Calculated properties

In₆P₅As in Pmm2, substitutional Zn on the In site (Zn_In) (site 4 of 4), substituted fraction x = 1/12 | DFT (r2SCAN) | substitution energy 0.79 eV
ordered Hf₀.₅Ti₁.₅CN in P4/mmm, substitutional Ru on the Ti site (Ru_Ti) (next to 4 C and 2 N), substituted fraction x = 1/12 | DFT-PBEsol | substitution energy 3.96 eV
Ga₂Te₅ in I4/m, substitutional Ni on the Ga site (Ni_Ga), substituted fraction x = 1/8 | hybrid DFT (HSE06) | substitution energy 1.53 eV
Sc₂AuAg₃ in P4mm, substitutional Cd on the Ag site (Cd_Ag) (next to 5 Ag and 5 Sc), substituted fraction x = 1/12 | DFT-PBEsol | substitution energy 0.06 eV
YTa₃N₆ in P2₁/m, substitutional As on the N site (As_N) (site 6 of 6), substituted fraction x = 1/24 | DFT (LDA) (remark: doubtful: it includes the strain energy of another functional's geometry) | substitution energy 5.58 eV
C15 NbCo2 in Fd-3m, Rh substituting for Co, 1 in 16 | DFT-PBEsol | substitution energy 0.01 eV
MgCdZn2Se4 in Pmm2, Hg substituting for Mg, 1 in 4 | PET-OMat-S+D3(BJ) (machine-learned potential) | substitution energy 2.19 eV
ScRuAl₅ in P4/mmm, substitutional Co on the Ru site (Co_Ru), substituted fraction x = 1/4 | PET-OMat-S (machine-learned potential) | substitution energy 0.20 eV
BaTiAs2O8 in P-3, Cl substituting for O (4-fold site), 1 in 24 | DFT-PBEsol | substitution energy 1.99 eV
SnSi₃CGe₃ in Pm, substitutional Bi on the Ge site (Bi_Ge) (site 3 of 6), substituted fraction x = 1/12 | PET-OMAD-S (machine-learned potential) | substitution energy 1.31 eV
AlB₂N₃ in Pm, substitutional S on the N site (S_N) (site 4 of 6), substituted fraction x = 1/36 | rev-vdW-DF2 (remark: doubtful: it includes the strain energy of another functional's geometry) | substitution energy 4.29 eV
ordered Ga₀.₂₅Al₀.₇₅BN₂ in Cm, substitutional O on the N site (O_N) (site 3 of 8), substituted fraction x = 1/16 | DFT-PBEsol (remark: doubtful: the cells may differ in a second way, such as a distortion that only some of them made, so their differences needn't come from the stated change) | substitution energy 0.15 eV
KZnAs in P6̄m2, substitutional P on the As site (P_As), substituted fraction x = 1/12 | DFT (r2SCAN) | substitution energy 0.06 eV
VNi₂Al in P4/mmm, substitutional Cu on the Ni site (Cu_Ni), substituted fraction x = 1/16 | MACE-MPA-0 (machine-learned potential) | substitution energy 0.65 eV
KZrSe₂F in P2₁/m, substitutional I on the Se site (I_Se) (5-fold site), substituted fraction x = 1/16 | MS-PBEl (remark: doubtful: it includes the strain energy of another functional's geometry) | substitution energy 0.52 eV
Sc₃Ge₂ in R3̄, substitutional Ta on the Sc site (Ta_Sc) (13-fold site), substituted fraction x = 1/18 | r²SCAN+SOC (remark: doubtful: it includes the strain energy of another functional's geometry) | substitution energy 1.40 eV
Sr2PbO4-type Cd₂SnO₄, substitutional Pt on the Cd site (Pt_Cd), substituted fraction x = 1/8 | DFT-PBEsol | substitution energy 2.30 eV
ordered Cd₀.₅Zn₀.₅Se₀.₂₅Te₀.₇₅ in C2, substitutional I on the Te site (I_Te) (site 1 of 2), substituted fraction x = 1/12 | PET-OMat-S (machine-learned potential) | substitution energy 0.30 eV
Cr3Si-type Mo₃Si, substitutional Cu on the Si site (Cu_Si), substituted fraction x = 1/8 | r²SCAN+rVV10 (remark: doubtful) | substitution energy 1.45 eV
2H epsilon-GaSe, substitutional Bi on the Ga site (Bi_Ga) (site 1 of 2), substituted fraction x = 1/16 | vdW-DF (remark: doubtful: it includes the strain energy of another functional's geometry) | substitution energy 2.20 eV
Sr₃Au₉Ag₂ in C2/m, substitutional Zn on the Au site (Zn_Au) (8-fold site), substituted fraction x = 1/18 | hybrid DFT (HSE06) | substitution energy -0.10 eV
Ru3FeGa2 in P4/mmm, Cd substituting for Ga, 1 in 8 | DFT (r2SCAN) | substitution energy 1.97 eV
Ti4Ni7Ge6 in Im-3m, Co substituting for Ni (6-fold site), 1 in 14 | hybrid DFT (HSE06) (remark: doubtful: it includes the strain energy of another functional's geometry) | substitution energy 0.52 eV
Ba₂RhAgN in P4/mmm, substitutional Mn on the Ag site (Mn_Ag), substituted fraction x = 1/6 | GAM (remark: doubtful: it includes the strain energy of another functional's geometry) | substitution energy 1.35 eV